Q: What does r2SCAN give for Si-site C complexed with Si-site Sn (CSi–SnSi) in alpha-quartz SiO2 (P3_221) (charge 0, atom: O with 1 C at 1.39 Å and 1 Sn at 1.95 Å, 1.4 Å from the defect)?
A: The net Bader charge on O in the ground state is -1.19 e and the change in O Bader charge relative to the perfect crystal is 0.43 e.

Task: estimate the HISS result for Ga on Si's site next to a vacancy of Si in diamond cubic Si (Fd-3m) (net spin 0 μB at charge +1 and 1 μB at charge 0) (remark: such values missed their lab check).
Answer: relaxation energy in charge state +1, from the equilibrium geometry of charge state 0 0.20 eV, Huang-Rhys parameter for charge state +1, from the relaxed geometry of charge state 0 14, effective phonon energy at charge +1, +1/0 configuration coordinate 15 meV, relaxation energy in charge state 0, from the equilibrium geometry of charge state +1 0.06 eV, Huang-Rhys parameter for charge state 0, from the relaxed geometry of charge state +1 4.9 and effective phonon energy at charge 0, +1/0 configuration coordinate 12 meV

Q: What does transition-state theory on ωB97M-V//r²SCAN+rVV10 give for the ligand transfer F* + Al(CH3)3 → CH3* + AlF(CH3)2, which hands CH3 to a top Al atom (originally bonded to 3 O and 3 F) on fluorine-passivated α-Al2O3(0001) with 15.3 fluorine atoms per nm² (cell area 1.37 nm²) (remark: r2SCAN+rVV10 missed its lab check on barriers; a surface atom is also pulled from its site; the products lie above the transition state)?
A: The log10 of the first-order rate constant in s⁻¹ for reaction of the adsorbed reactant at 150 °C is -3.5, the log10 of the first-order rate constant in s⁻¹ for reaction of the adsorbed reactant at 250 °C is -0.3 and the log10 of the first-order rate constant in s⁻¹ for reaction of the adsorbed reactant at 350 °C is 1.8.

Task: estimate the r²SCAN-D4/SMD//B3LYP-D4 with no outer waters result for the reaction of [Co(H2O)6]²⁺ with C2H2O2S²⁻ in water to give [Co(C2H2O2S)(H2O)4] and 2 H2O (ligand, in any protonation state: thioglycolate) (remark: the same calculation in ωB97M-V/SMD missed its lab check; the method's mean absolute error on like measurements is 8.8 log units).
Answer: log K for binding at 25 °C 24.1

Q: What does rev-vdW-DF2 give for the reaction Al(N(CH3)2)(Cp)* → Al(N(CH3)2)* + (Cp)* on Al-terminated Al3Ti(110) (remark: this method puts whole depositions too far uphill)?
A: The reaction energy for separately adsorbed reactants and products is 0.82 eV.

Task: estimate the r2SCAN result for interstitial Cl in CoAl (Pm-3m) (most stable site, Cl next to 4 Co and 2 Al) (remark: run without spin, though r2SCAN would give the crystal moments; rough, from a coarse k-mesh).
Answer: trace of the relaxation volume tensor 25.2 Å³

Task: estimate the PBEsol + non-self-consistent spin-orbit coupling on rescaled r²SCAN geometries result for an unsupported Ø 0.78 nm nanowire with [110] axial orientation, made of Ag (Fm-3m) (longitudinal transport at 300 K, 8 atoms per period) (remark: not checked against measurements).
Answer: G_ball 5.98 G₀, ballistic conductance per unit area 0.998 ×10¹⁵ S/m², ballistic G/A as a fraction of the bulk value 1.08 and relative conductivity σ/σ_bulk (constant-τ approximation, same τ for both) 1.03

Q: What does r²SCAN+rVV10 give for the reaction Si-O + HF → Si-F + H-O of one molecule with one Si-O bond in fluorosilicate glass (SiOF) with 7% F (modelled as Si36F8O68) (at one 1.62 Å bond picked as typical, with the attacked Si bonded to 4 O, and the leaving O to 2 Si at an angle of 150° to the bond, in the product) (remark: the glass is a bond-switching model)?
A: The attacked-Si Bader charge is 3.29 e, the Bader charge on the leaving O atom is -1.45 e, the Bader charge of the molecule-derived F is -0.85 e and the AIM charge on the hydrogen atom being transferred is 0.65 e.

Task: estimate the PBEsol result for anti-site disordering in AlLi (Fd-3m) (degree of long-range order η = 0.75, 1 for perfect order, 0 for a random alloy).
Answer: root mean square deviation (RMSD) of atomic positions from the lattice sites 0.11 Å and largest principal strain against the perfect crystal at equal volume (in any cell, uncertain by up to 2 points) 0.5 %

Q: What does rev-vdW-DF2 give for the reaction BC* → B* + C* on Ni/Si-terminated NiSi(111)?
A: The dTS(B-C), breaking bond is 2.19 Å, the ν_imag of the transition state (magnitude, slab frozen) is 171 cm^-1, the net Bader charge of the adsorbate at the transition state is -2.65 e and the ZPE correction to the forward barrier is -0.06 eV.

Task: estimate the RPBE + defect scattering theory result for Ru-site Cu (CuRu) in RuSi (Pm-3m) (remark: not checked against measurements).
Answer: residual resistivity per atomic percent in the dilute limit 2.36 μΩ cm per at.%

Task: estimate the optB88-vdW//rev-vdW-DF2 result for the reaction Al(CH3CH(CH2)CH3)2* + TaBr5* → Al(CH3CH(CH2)CH3)2Br* + TaBr4* on Al-terminated Al3Ta(110) (remark: this method puts whole depositions too far uphill).
Answer: reaction energy for separately adsorbed reactants and products -1.40 eV

Task: estimate the rev-vdW-DF2 result for Al(CH3)I2* on Al-terminated θ-CuAl2(001) (remark: this method missed its lab check).
Answer: adsorption energy E_ads (negative = bound) -1.94 eV and ΔE_form (ref. Al(s), CH4(g), HI(g), H2(g)) -3.24 eV

Q: What does rev-vdW-DF2//r²SCAN+rVV10 give for monolayer MoS2 with 11.5 S per nm² replaced by Cl (cell area 1.40 nm²)?
A: The ΔE_vac vs. the unmodified surface (referenced to the potential deep in the slab) is -1.16 eV.

Task: estimate the r2SCAN result for a substitutional nitrogen impurity (N_O) in an amorphous oxide of Ga and Zn in the atomic ratio 1:5 (threefold O site in the pristine host, with Ga at 1.81 Å and Zn at 1.86 and 1.92 Å) (remark: a learned potential made the glass; not checked against measurements, and a related check on crystals missed; a single hole may be bound too weakly; one site in one model).
Answer: (0/-1) charge transition level below the CBM 0.23 eV and (0/-1) charge transition level above the VBM 1.10 eV

Q: What does HSE06 give for interstitial Ta (Ta_{i}) in 4H-SiC (P6_3mc) (spin-polarized, total moment 1 μB at charge state +4 and 0 μB at charge state +3) (remark: the same atoms are lower as another defect; an unsure charge correction; such values missed their lab check)?
A: The free-to-bound emission linewidth at 0 K (electron capture in charge state +4) is 0.33 eV.

Q: What does r2SCAN give for P substitution for Mo at the (112)[1-10] symmetric tilt GB in C11b-type MoSi2 (solute concentration at the boundary of 1 atom/0.82 nm²) (remark: not checked against measurements)?
A: The Rice-Wang embrittlement energy per solute atom, signed negative for embrittlers and positive for cohesion enhancers, solute at its lowest-energy site on either fracture surface is -2.04 eV, the change in ideal work of separation per area, solute in its most stable free-surface site on either side is -0.40 J m⁻² and the solute segregation energy to the free surface of MoSi2, substitutional bulk reference, most favourable site on either fracture surface (negative favours segregation) is -4.67 eV.

Task: estimate the rev-vdW-DF2//r²SCAN+rVV10 result for (cyclopentadienyl)tris(dimethylamido)hafnium adsorbed on clean W(110) (supercell area of 1.13 nm²) (remark: this method missed its lab check on desorption; crowded by its periodic images; the adsorbed molecule has a nearly broken bond).
Answer: energy change on adsorption of the intact molecule (negative if bound) -3.48 eV

Task: estimate the ωB97X-D3(BJ) result for the reactant complex of the gas-phase ligand exchange MoOCl3 + BH3 → MoH(O)Cl2 + BH2Cl (doublet).
Answer: entropy relative to the separated reactants at 298 K and 1 bar -154.2 J/(mol K), molybdenum–boron interatomic distance for the additional bond joining the reactants 2.40 Å, MBO(Mo–B) for the additional bond between reactants 1 and 2 0.24, oxygen–boron interatomic distance for the additional bond joining the reactants 1.57 Å, MBO(O–B) for the additional bond between reactants 1 and 2 0.66 and sum of Hirshfeld atomic charges Σq over the fragment from reactant 1 0.15 e

Q: What does transition-state theory on r²SCAN+rVV10 (no better than guessing on published processes) give for the initial uptake of tricarbonyl(2,3-dimethylbutadiene)ruthenium after the inhibitor (dimethylamino)trimethylsilane (100 Pa; a layer with a one-molecule gap in each cell wherever it stays, which leaves SiOCH with none) on pristine Ru(0001) against a methylated amorphous SiO2 model of SiOCH bearing 2.8 Si-CH3 and 1.4 OH groups per nm² (partial pressure of the precursor: 10 Pa) (remark: this method missed its lab check on sticking probabilities; first steps on ideal surfaces, not a film's selectivity; one patch of a glass that a learned potential made; the limits are for a further step that takes 1 s or no time; the slab may have a lower form; this approach missed its lab check on selectivity; uptake on Ru(0001) may be too high; uptake on SiOCH may be too low)?
A: The lower limit of log10 of the uptake-rate ratio Ru(0001)/SiOCH at 250 °C is 12.0, the lower limit of log10 of the uptake-rate ratio Ru(0001)/SiOCH at 350 °C is 11.1, the upper bound for the uptake rate on Ru(0001) relative to that on SiOCH, as log10, at 250 °C is 13.6 and the upper bound for the uptake rate on Ru(0001) relative to that on SiOCH, as log10, at 350 °C is 13.7.

Q: What does ωB97M-V/SMD//B3LYP-D4 with no outer waters give for [Ir(NH3)4(H2O)2]³⁺ dissolved in water (octahedral structure, 2S + 1 = 1)?
A: The lowest Wiberg bond order from Ir to ammonia is 0.44, the highest Wiberg bond order from Ir to ammonia is 0.53 and the iridium–water Wiberg bond order (WBO) is 0.30.

Q: What does r2SCAN give for an O atom (bonded to 1 In and 3 Zn; to 1 In and 4 Zn without the defect; 2.80 Å from the defect) at an O vacancy holding one H (charge +1; as H on metal; the missing O was bonded to 2 In and 2 Zn; nearest metals Zn at 1.8 Å, In at 2.2 Å, In at 2.4 Å, Zn at 2.6 Å and Zn at 3.0 Å) in amorphous In-Zn-O with In:Zn = 1:3 (remark: such values missed their lab check; a learned potential made the glass; the sign means little, as η is near 1)?
A: The C_Q (e²qQ/h) of ¹⁷O is 3.68 MHz and the electric-field-gradient (EFG) asymmetry η is 0.98.

Task: estimate the r²SCAN+rVV10 result for the reaction GeH4(g) + Cl* → GeH3* + HCl(g) (exchange with a surface group; the two bonds swap partners) at a surface Ge atom on chlorine-covered germanium (110) surface (surface supercell of 1.36 nm²) (remark: includes the strain of a crowded layer).
Answer: ΔE_ZPE of the intrinsic activation barrier (adsorbed state → TS) -0.06 eV, ZPE correction to the apparent activation barrier, measured from the separated reactants -0.04 eV, ΔE_ZPE of adsorption, prior to reaction 0.02 eV and change in the reaction energy on including ZPE, for separated reactants going to separated products -0.01 eV

Task: estimate the transition-state theory on r²SCAN+rVV10 result for the reaction O-H* + Ti(NMe2)4 → O-Ti(NMe2)3* + HNMe2 (Ti(NMe2)4 = tetrakis(dimethylamido)titanium) at a full inhibitor layer of (dimethylamino)trimethylsilane (bound by SiMe3(NMe2) + H* → SiC3H9* + C2H7N; 3.4 per nm²), less one molecule per cell, on non-crystalline TiO2 with 4.1 surface OH groups per square nanometer (1.46 nm² surface unit cell, gas-phase pressure of 10 Pa) (remark: not checked against measurements; one patch of a glass that a learned potential made; with estimated vibrations).
Answer: log10(net TOF / s⁻¹) at 150 °C, without competing reactions 4.2, log10(net TOF / s⁻¹) at 250 °C, without competing reactions 3.9 and log10(net TOF / s⁻¹) at 350 °C, without competing reactions 2.8